DFT results

Crystal	Space group	Theory	Result
RhPb2	I4/mcm, tetragonal	DFT-r2SCAN	electrons per atom (filled shells, Rh 4d) 8.5; band centre from the Fermi level (filled shells, Rh 4d) -2.21 eV; electrons per atom (filled shells, Pb 6s) 1.6; band centre from the Fermi level (filled shells, Pb 6s) -8.53 eV; electrons per atom (filled shells, Pb 6p) 2.3; band centre from the Fermi level (filled shells, Pb 6p) -3.27 eV
C11H12F2O4	C2, monoclinic	DFT-r2SCAN	r2SCAN gap without the coupling 4.09 eV
AgAlTeSe	Cc, monoclinic	r2SCAN+rVV10	volume 27 Å³/atom
ZrZnIn	P63/mmc, hexagonal	DFT-r2SCAN	states at the Fermi level 0.33 per eV per atom